Computed values

Within HSE06 on r2SCAN geometries, a Zn atom (neighbours O at 1.98, 2.03, 2.07, 2.13 and 2.25 Å; nearest metal Ga at 3.02 Å; 2.31 Å from the defect) at interstitial H (charge 0; as H on metal; nearest metals Zn at 1.8 Å, Zn at 2.3 Å, In at 3.2 Å, Ga at 3.2 Å and In at 3.3 Å) in amorphous InGaZnO4 (remark: a learned potential made the glass; the structure isn't a minimum in HSE06; the isotropic part lacks core polarization; this form is never the stable one in HSE06) is found to have an isotropic value of the ⁶⁷Zn hyperfine A tensor of -12.6 MHz, a ⁶⁷Zn hyperfine tensor eigenvalue closest to zero of -9.5 MHz, a principal value of A(⁶⁷Zn) with the second-largest magnitude of -13.8 MHz and a largest-magnitude principal value of the ⁶⁷Zn hyperfine tensor of -14.5 MHz.